Ba$_{5}$Ho$_{8}$Mn$_{4}$O$_{21}$ (I4/m) by r2SCAN+U -> square root of the per-axis mean-square displacement (MSD) of Ba at 0 K 0.037 Å, square root of the per-axis mean-square displacement (MSD) of Ho at 0 K 0.029 Å, square root of the per-axis mean-square displacement (MSD) of Mn at 0 K 0.040 Å, square root of the per-axis mean-square displacement (MSD) of O at 0 K 0.059 Å
Mn$_{2}$ScInO$_{6}$ (R3) by r2SCAN+U -> square root of the per-axis mean-square displacement (MSD) of Mn at 0 K 0.038 Å, square root of the per-axis mean-square displacement (MSD) of Sc at 0 K 0.040 Å, square root of the per-axis mean-square displacement (MSD) of In at 0 K 0.033 Å, square root of the per-axis mean-square displacement (MSD) of O at 0 K 0.054 Å
Tb(OH)$_{2}$Cl (P2$_{1}$/m) by r2SCAN+rVV10 -> square root of the per-axis mean-square displacement (MSD) of Tb at 0 K 0.033 Å, square root of the per-axis mean-square displacement (MSD) of O at 0 K 0.057 Å, square root of the per-axis mean-square displacement (MSD) of H at 0 K 0.140 Å, square root of the per-axis mean-square displacement (MSD) of Cl at 0 K 0.056 Å
Sr$_{2}$HfS$_{4}$ (Pbam) by r2SCAN+rVV10 -> square root of the per-axis mean-square displacement (MSD) of Sr at 0 K 0.043 Å, square root of the per-axis mean-square displacement (MSD) of Hf at 0 K 0.036 Å, square root of the per-axis mean-square displacement (MSD) of S at 0 K 0.051 Å
A7 P (R-3m) by r2SCAN+rVV10 -> square root of the per-axis mean-square displacement (MSD) of P at 0 K 0.049 Å
Co5AlO8 (R-3m) by r2SCAN+U -> square root of the per-axis mean-square displacement (MSD) of Co at 0 K 0.035 Å, square root of the per-axis mean-square displacement (MSD) of Al at 0 K 0.042 Å, square root of the per-axis mean-square displacement (MSD) of O at 0 K 0.048 Å
ordered Mg$_{0.25}$Cd$_{0.75}$Se (P$\bar{4}$3m) by r2SCAN+rVV10 -> square root of the per-axis mean-square displacement (MSD) of Mg at 0 K 0.062 Å, square root of the per-axis mean-square displacement (MSD) of Cd at 0 K 0.048 Å, square root of the per-axis mean-square displacement (MSD) of Se at 0 K 0.046 Å
YAl (Cmcm) by r²SCAN -> square root of the per-axis mean-square displacement (MSD) of Y at 0 K 0.042 Å, square root of the per-axis mean-square displacement (MSD) of Al at 0 K 0.055 Å
Gd2O2Te (I4/mmm) by r²SCAN -> square root of the per-axis mean-square displacement (MSD) of Gd at 0 K 0.032 Å, square root of the per-axis mean-square displacement (MSD) of O at 0 K 0.054 Å, square root of the per-axis mean-square displacement (MSD) of Te at 0 K 0.042 Å
gamma-GaSe (R3m) by r2SCAN+rVV10 -> square root of the per-axis mean-square displacement (MSD) of Ga at 0 K 0.045 Å, square root of the per-axis mean-square displacement (MSD) of Se at 0 K 0.043 Å
InSbO$_{4}$ (P2$_{1}$/c) by r²SCAN -> square root of the per-axis mean-square displacement (MSD) of In at 0 K 0.033 Å, square root of the per-axis mean-square displacement (MSD) of Sb at 0 K 0.028 Å, square root of the per-axis mean-square displacement (MSD) of O at 0 K 0.054 Å
CuBe$_{2}$GaTe$_{4}$ (I$\bar{4}$2m) by r2SCAN+rVV10 -> square root of the per-axis mean-square displacement (MSD) of Cu at 0 K 0.049 Å, square root of the per-axis mean-square displacement (MSD) of Be at 0 K 0.072 Å, square root of the per-axis mean-square displacement (MSD) of Ga at 0 K 0.043 Å, square root of the per-axis mean-square displacement (MSD) of Te at 0 K 0.037 Å